According to r2SCAN+rVV10, Ba3RhBi (space group Pm-3m) has a ΔE_f of -0.67 eV per atom.

At the r2SCAN meta-GGA level, Ge(SO4)2 (space group R3) shows a ΔE_f of -1.36 eV per atom.

According to r2SCAN meta-GGA, Ca2Ag2Sn (space group P4/mbm) has a ΔE_f of -0.41 eV per atom.

At the r2SCAN meta-GGA level, MgZrPdCu (space group F-43m) shows a ΔE_f of -0.42 eV per atom.

According to r2SCAN meta-GGA, RhTeS (space group P213) has a ΔE_f of -0.42 eV per atom.

At the r2SCAN meta-GGA level, LaScSn (space group P4/nmm) shows a ΔE_f of -0.78 eV per atom.

At the r2SCAN meta-GGA level, Ta5Nb4Rh2 (space group C2/m) shows a ΔE_f of -0.22 eV per atom.

According to r2SCAN meta-GGA, Ti6GeC3 (space group P21/m) has a ΔE_f of -0.77 eV per atom.

According to r2SCAN meta-GGA, Ca2Ti6O11N2 (space group Cm) has a ΔE_f of -3.05 eV per atom.

At the r2SCAN meta-GGA level, Sr2Pt3Sn (space group R-3m) shows a ΔE_f of -0.89 eV per atom.

At the r2SCAN meta-GGA level, Y2Hf3Si4 (space group P21/c) shows a ΔE_f of -0.88 eV per atom.

At the r2SCAN meta-GGA level, Sc2NiAl (space group P4/mmm) shows a ΔE_f of -0.47 eV per atom.